DFT results

PBE+D3(BJ) predicts that ordered GaSe0.5S0.5 (P-6m2, hexagonal) has a heat of formation of -0.63 eV atom⁻¹.
DFT (LDA) predicts that GeSnSbCl (Amm2) (remark: doubtful: it includes the strain energy of another functional's geometry) has a heat of formation of -0.21 eV atom⁻¹.
DFT-PBE gives AuHgSn8 (C222, orthorhombic) a heat of formation of 0.00 eV atom⁻¹.
DFT-PBEsol predicts that Cd2S2SeZn (P3m1, trigonal) has a heat of formation of -0.65 eV atom⁻¹.
DFT-PBEsol predicts that SnGeCO (P3m1) has a heat of formation of 0.10 eV atom⁻¹.
SevenNet-l3i5 (machine-learned potential) gives Mg3ZnO4 (Cmmm) a heat of formation of -2.35 eV atom⁻¹.
DFT (LDA) predicts that ordered Ge0.2Sn0.8C (R3m, rhombohedral) has a heat of formation of 1.10 eV atom⁻¹.
DFT-r2SCAN predicts that C3Ge2Si4Sn (R3m, rhombohedral) (remark: doubtful: it includes the strain energy of another functional's geometry) has a heat of formation of 0.33 eV atom⁻¹.
SCAN predicts that Ag2AlBO6Zr (R3m, rhombohedral) has a heat of formation of -2.19 eV atom⁻¹.
DFT-PBEsol gives Sc2FeAlO6 (R3) a heat of formation of -2.87 eV atom⁻¹.
optB88-vdW gives Pd3Se5Te (P3m1, trigonal) (remark: doubtful: it includes the strain energy of another functional's geometry) a heat of formation of -0.24 eV atom⁻¹.
TPSS predicts that Al2LaLuO6 (Pmma, orthorhombic) (Pmma ordering, 67% unlike pairs) (remark: doubtful: it includes the strain energy of another functional's geometry) has a heat of formation of -3.41 eV atom⁻¹.
DFT-PBE predicts that Ni3PtSi4 (P4mm, tetragonal) has a heat of formation of -0.46 eV atom⁻¹.
DFT-r2SCAN predicts that AgInPdRe (F-43m, cubic) has a heat of formation of 0.47 eV atom⁻¹.
DFT-PBE gives BBi2Ga (P3m1, trigonal) a heat of formation of 0.56 eV atom⁻¹.
DFT-PBEsol gives RuCoIrSi6 (I4mm) (remark: doubtful: it includes the strain energy of another functional's geometry) a heat of formation of -0.43 eV atom⁻¹.
PET-OMat-S (machine-learned potential) predicts that CHfInZr (P-6m2, hexagonal) has a heat of formation of -0.74 eV atom⁻¹.
PET-OMat-S (machine-learned potential) predicts that Ce2TeS (P4/mmm) has a heat of formation of -1.57 eV atom⁻¹.
SevenNet-0 (machine-learned potential) gives InN8Sc6Y (C2/m, monoclinic) a heat of formation of -1.64 eV atom⁻¹.
DFT-PBE gives CoNiPtSi6 (Imm2, orthorhombic) a heat of formation of -0.43 eV atom⁻¹.
PET-MAD-S 1.6 (machine-learned potential) predicts that AuSi4 (Ccce, orthorhombic) has a heat of formation of 0.38 eV atom⁻¹.
DFT-r2SCAN gives SrCaHfZrO6 (F-43m) a heat of formation of -3.59 eV atom⁻¹.
In the lab, WO2 (P21/c) shows a formation enthalpy of -589.9 kJ/mol (298 K). DFT (LDA) gives rutile tungsten(IV) oxide (P42/mnm, tetragonal) a heat of formation of -2.34 eV atom⁻¹.
PET-OMAD-S (machine-learned potential) gives AsLiMg (Pnma, orthorhombic) a heat of formation of -0.73 eV atom⁻¹.